Q: What does r2SCAN+rVV10 give for one CO2 molecule in a-SiO2 after densification (guest at the saddle point in one glass model's migration bottleneck, inside a ring with 8 Si and 8 O members, centred 2.11 Å from the nearest atom before gas insertion, tightest contact C to O 2.43 Å) (remark: the glass is a bond-switching model; a lower path may be missing)?
A: The rigid-host harmonic ω_max of the guest is 2420 cm⁻¹, the 2nd highest harmonic normal-mode frequency of the gas species with the glass network fixed is 1360 cm⁻¹, the 3rd highest harmonic normal-mode frequency of the gas species with the glass network fixed is 610 cm⁻¹, the 4th highest harmonic vibrational wavenumber of the guest in the rigid glass is 590 cm⁻¹, the 5th highest harmonic vibrational wavenumber of the guest in the rigid glass is 320 cm⁻¹ and the 6th highest harmonic vibrational wavenumber of the guest in the rigid glass is 290 cm⁻¹.

Task: estimate the r2SCAN+rVV10 result for one Ne atom in amorphous organosilica (SiCOH) with a quarter of its siloxane linkages replaced by Si-CH2-Si (represented by Si32C16O48H32) (energetically preferred site in one glass model, centered 2.53 Å from the nearest atom of the unperturbed network, closest approach Ne–H at 2.58 Å, guest at rest) (remark: the glass is a bond-switching model).
Answer: rigid-host harmonic ω_max of the guest 70 cm⁻¹, 2nd highest harmonic normal-mode frequency of the gas species with the glass network fixed 50 cm⁻¹ and 3rd highest harmonic normal-mode frequency of the gas species with the glass network fixed 40 cm⁻¹